Computed values

- sapphire (aluminum(III) oxide), Tc atom occupying an Al lattice site (TcAl), charge +1, spin 3/2, about C3 symmetry, nucleus: Tc with 6 O at 1.96 to 2.00 Å, part of the defect and with the most spin: HSE06 hybrid DFT (remark: transition-metal guests' couplings missed their lab check; the orbital term is left out, and may be large) principal ⁹⁹Tc hyperfine value (smallest in size) -339 MHz, principal ⁹⁹Tc hyperfine value (middle in size) -345 MHz, principal ⁹⁹Tc hyperfine value (largest in size) -345 MHz, core-polarization part of the isotropic ⁹⁹Tc hyperfine coupling -78.8 MHz